At the DFT (r2SCAN) level, the (015) surface of WTaB2 in #38 shows a surface energy of 3.23 J/m². According to DFT (r2SCAN), the (102) surface of ZnGaAlS4 in I-4 has a surface energy of 0.71 J/m². At the DFT (PBEsol) level, the (105) surface of ZrCo2Si2 in I4/mmm (no spin) shows a surface energy of 2.41 J/m². According to DFT (r2SCAN), the (201) surface of Sc4Sb3Te in Cmmm has a surface energy of 0.52 J/m². According to r²SCAN+D4, the (11-26) surface of As3Se4 in #166 (remark: perhaps lowered by a distortion) has a surface energy of 0.10 J/m². According to DFT (r2SCAN), the (013) surface of Al2Ca2BaSi2 in #71 has a surface energy of 0.80 J/m². At the DFT (r2SCAN) level, the (110) surface of Zn16Ti7GeO32 in C2/m shows a surface energy of 1.24 J/m². According to DFT (r2SCAN), the (01-12) surface of Al2BaSb2O7 in #155 has a surface energy of 0.87 J/m². According to r²SCAN+rVV10, the (100) surface of half-Heusler BiNiZr (NSP calculation) has a surface energy of 1.26 J/m². According to r²SCAN+rVV10, the (20-1) surface of NiSc3Si3 in #12 (NSP calculation) has a surface energy of 1.45 J/m². According to r²SCAN+rVV10, the (001) surface of ordered Mg0.5Hg0.5SnP2 in #82 (remark: may be polar) has a surface energy of 0.87 J/m². At the DFT (PBEsol) level, the (10-11) surface of PbCuTm in #186 shows a surface energy of 1.36 J/m².